Computed values

CuGaAl₄O₈ (F4̄3m, cubic), point defect Ge_Al, 1 out of 8 / LDA / lattice constant a: 8.088 angstrom / mean distance between the dopant and its 6 nearest neighbours: 2.014 angstrom / relative change in volume per atom: 2.887 %
ordered NaCl₀.₈Br₀.₂ (C2/m, monoclinic) / HSE06+D3(BJ) / calculated width of the largest electronic gap close to EF: 5.588 eV / calculated energy separation between the highest filled and lowest empty states: 5.588 eV
MgLa₆In(010) surface (Cm, monoclinic), 9.4-Å-thick slab / PBE / mean nearest-neighbour (NN) spacing: 3.379 angstrom / geometric slab thickness excluding atomic radii: 7.469 angstrom / minimum distance between any two atoms: 3.275 angstrom
In5NAs4 (Cm), neutral As vacancy (site 4 of 4), 30-atom cell, from the pure elements / PBE / E_f: 1.9 eV
CuRu₃(111) surface (Pm3̄m, cubic), 6.5-Å-thick slab / vdW-DF-cx / total magnetic moment per atom: 0.2 Bohr magnetons per atom
La₈Sn₅Pb (I4̄, tetragonal) / PBEsol / calculated band-gap energy: 0.0 eV
tetragonal Cu₂HgI₄(101) surface, 11.1-Å-thick slab / PBE / ionization potential: 5.3 eV
MoRu₂Ir₂Al₄ (P3m1, trigonal), neutral point defect V_Al (next to 6 Al and 4 Ir), 36-atom host supercell, chemical potentials taken from the elemental phases / PBEsol (remark: doubtful: a label or description may not fit the structure that was computed) / E_f: 1.3 eV
Ru₂AlGe (P4/mmm, tetragonal) / r2SCAN / incompressibility: 234 GPa
NaC(110) surface (I4₁/acd, tetragonal), 11.8-Å-thick slab / r2SCAN / calculated min. direct gap: 3.499 eV
ordered Rb₀.₅K₀.₅Cl (P4/mmm, tetragonal) / HSE06@PBE / calculated min. direct gap: 6.163 eV
CuAuSn, film with its surfaces parallel to the (001) planes, thickness ≈ 13 Å, indexed as {001} in the underlying tetragonal cell, Pb substituted for the outermost Sn / PBE (remark: doubtful) / WF: 4.1 eV
LuS(101̄0) surface (P6₃/mmc, hexagonal), 9.4-Å-thick slab / r2SCAN / calculated band-gap energy: 0.0 eV
Pd₆Si₂Ge (P6̄, hexagonal) / AM05 / density of states within about 0.4 eV of the Fermi energy: 0.213 states/eV per atom / mixing energy relative to Pd₂Si and Pd₂Ge in the P31m structure: -14.19 meV atom⁻¹
ordered Cs₀.₂₅K₀.₇₅F (Pm3̄m, cubic) / r2SCAN / ρ: 3.151 g/cm^3 / mean nearest-neighbour (NN) spacing: 2.780 angstrom / average bond length from Cs to its 6 closest atoms: 2.780 angstrom / average bond length from K to its 6 closest atoms: 2.780 angstrom
LiOsO₃ (R3̄c, rhombohedral) / PBEsol / density of states within about 0.2 eV of the Fermi energy: 0.534 states/eV per atom
YCu2 (Imma), (100) surface, 4.2 Å film / LDA / density of states within about 0.2 eV of the Fermi energy: 0.841 states/eV per atom
ScGe₂SbSe₅ (P3m1, trigonal), ultrathin sheet, 1-layer / LDA (remark: doubtful) / ionization potential: 5.2 eV
WAsBr (P6₃mc, hexagonal), ultrathin sheet, 2 layers thick / PET-MAD-S 1.6+D3(BJ) (machine-learned potential) / cleavage energy Ecl: 0.5 J m⁻²
InCu3O2 (R-3m), (0001) surface, 13.0 Å film / RPBE / calculated band-gap energy: 0.3 eV
tetradymite (Bi2Te2S) (R-3m), sheet, 2 layers / r2SCAN+D3(BJ) / cleavage energy Ecl: 0.3 J m⁻²
ordered GaSe₀.₇₅S₀.₂₅ (P3m1, trigonal), point defect P_Se (site 2 of 3), 1 out of 12 / LDA (remark: doubtful: it includes the strain energy of another functional's geometry) / ΔE_sub: 1.5 eV
Sb₄S₃Te₂Se (Pm, monoclinic) / MACE-MPA-0+D3(BJ) (machine-learned potential) / Hill shear modulus: 7.35 GPa / Young's modulus E in the Hill approximation: 20.14 GPa / ω_max(Γ) of the simulation cell: 306.9 1/cm / mixing energy relative to Sb₄S₃Se₃ and Sb₄S₃Te₃ in the P21/m structure: 0.788 meV atom⁻¹ / VRH Poisson's ratio: 0.369
SrBiO₂Cl (Cmcm, orthorhombic) / LDA / volume: 19 Å³ per atom
Ga₅AlN₆(101̄0) surface (P31m, trigonal), 14.4-Å-thick slab / PBE / surface formation energy: 1.6 J m⁻²
CoNiSi₄ (R3̄m, rhombohedral), point defect Mn_Co, 1 out of 4 / PET-OMat-S (machine-learned potential) / ΔE_sub: 1.1 eV
NaInS₂(112̄0) surface (R3̄m, rhombohedral), 5.7-Å-thick slab / HSE06@PBE / calculated min. direct gap: 2.451 eV
Y₄C₄I₃Br, ultrathin sheet / PBEsol (remark: doubtful) / WF: 4.4 eV
Sc₈AlInN₁₀ (P1̄, triclinic) / LDA / hole effective mass mh* harmonically averaged over directions: 0.461 m0
BaPbSO₆ (F4̄3m, cubic) / PBEsol / density of states within about 0.2 eV of the Fermi energy: 1.255 states/eV per atom
Sc₂BiAlO₆ (R3, rhombohedral) / PBEsol / formation enthalpy: -2.8 eV atom⁻¹
GeSb2Se2Te2 (R3m) / rev-vdW-DF2 / incompressibility: 39 GPa